DFT results

Task: estimate the HSE06 result for CuZr2Te4 (copper zirconium telluride) in Fd-3m.
Answer: computed band gap 0.00 eV

Task: estimate the HSE06 result for C15H16ClNO2S in P-1.
Answer: computed band gap 4.45 eV

Q: What does r2SCAN give for Sc2Ti2CBi2 in I4/mmm?
A: The states at the Fermi level per eV per atom of its element (Sc 3d) is 0.79, the states at the Fermi level per eV per atom of its element (Ti 3d) is 0.87, the states at the Fermi level per eV per atom of its element (C 2p) is 0.14, the states at the Fermi level per eV per atom of its element (Bi 6s) is 0.007 and the states at the Fermi level per eV per atom of its element (Bi 6p) is 0.11.

Task: estimate the r2SCAN result for intermetallic Ga12Al6Sn in R-3m.
Answer: states at the Fermi level per eV per atom of its element (Ga 4s) 0.088, states at the Fermi level per eV per atom of its element (Ga 4p) 0.26, states at the Fermi level per eV per atom of its element (Al 3p) 0.19, states at the Fermi level per eV per atom of its element (Sn 5s) 0.072 and states at the Fermi level per eV per atom of its element (Sn 5p) 0.34